Simulation summary

According to DFT (PBEsol), HfZrNi3 (space group Cmc21) has an enthalpy of formation of -0.4 eV/atom.

According to BEEF-vdW, BaMg2Au (space group Cmcm) (remark: doubtful: it includes the strain energy of another functional's geometry) has an enthalpy of formation of -0.4 eV/atom.

At the DFT-LDA level, TaNbP2 (space group C2) (remark: doubtful: it includes the strain energy of another functional's geometry) shows an enthalpy of formation of -1.1 eV/atom.

According to DFT (r2SCAN), PbAl2TiO6 (space group C2/c) has an enthalpy of formation of -2.8 eV/atom.

According to DFT-LDA, a two-dimensional (2D) nanosheet of TiBi (space group P4/nmm) (1 layer) (remark: doubtful: it includes the strain energy of another functional's geometry) has an enthalpy of formation of -0.2 eV/atom.

At the DFT (r2SCAN) level, SnAsSe3 (space group P63mc) (remark: doubtful: it includes the strain energy of another functional's geometry) shows an enthalpy of formation of -0.2 eV/atom.

According to rSCAN, Ba2BiSbO6 (space group C2/m) (remark: doubtful: it includes the strain energy of another functional's geometry) has an enthalpy of formation of -2.3 eV/atom.

At the hybrid DFT (HSE06) level, Ni4Au2CuAgPb8 (space group C2/m) (remark: doubtful: it includes the strain energy of another functional's geometry) shows an enthalpy of formation of 0.1 eV/atom.

According to r²SCAN+rVV10, CrClBr2 (space group C2/m) has an enthalpy of formation of -1.4 eV/atom.

According to r²SCAN+SOC, Ta2Mo (space group P-3m1) (remark: doubtful: it includes the strain energy of another functional's geometry) has an enthalpy of formation of -0.1 eV/atom.

According to DFT (PBEsol), In5AlP6 (space group R3) has an enthalpy of formation of -0.3 eV/atom.

According to PET-OMat-S (machine-learned potential), Ni2Pt2TiSi3 (space group P2) has an enthalpy of formation of -0.5 eV/atom.

According to DFT (r2SCAN), InGa2B2P5 (space group R3m) has an enthalpy of formation of -0.1 eV/atom.

According to DFT-LDA, palmierite-type Ba3Nb2O8 (remark: doubtful: it includes the strain energy of another functional's geometry) has an enthalpy of formation of -3.2 eV/atom.

According to DFT (PBEsol), IrCo6Ni5 (space group Immm) has an enthalpy of formation of 0.0 eV/atom.

According to MACE-MPA-0 (machine-learned potential), Co2Ga3 (space group P-3m1) has an enthalpy of formation of -0.3 eV/atom.

According to OFR2, Ni6Cu5Al (space group Immm) (remark: doubtful: it includes the strain energy of another functional's geometry) has an enthalpy of formation of -0.1 eV/atom.

At the DFT (PBEsol) level, GeS2 (space group Fdd2) shows an enthalpy of formation of -0.3 eV/atom. Experimentally, GeS2 (phase not stated) has a formation enthalpy of -125.4 kJ/mol (298 K).

According to DFT (PBEsol), Ta2VO6 (space group P-31m) has an enthalpy of formation of -2.6 eV/atom.

At the hybrid DFT (HSE06) level, TaW2Mo2Si10 (space group I4/mmm) shows an enthalpy of formation of -0.5 eV/atom.

At the PET-OMAD-S (machine-learned potential) level, TiHf5Zr3 (space group P-62m) shows an enthalpy of formation of 0.0 eV/atom.

According to DFT (PBEsol), MgHgZn2TeSe3 (space group Cm) has an enthalpy of formation of -0.6 eV/atom.

According to r²SCAN+D3(BJ)-ATM, ZnIn2GeN4 (space group I-42m) (remark: doubtful: it includes the strain energy of another functional's geometry) has an enthalpy of formation of -0.2 eV/atom.

According to r²SCAN+SOC, Zr3GaSe (space group Cmcm) has an enthalpy of formation of -0.8 eV/atom.